Compound, Functional, Spin-state energy of the triplet with respect to the singlet [kJ/mol]
gaseous Rh(CH3O)3, r2SCAN-D4//ωB97X-D3(BJ), 28.0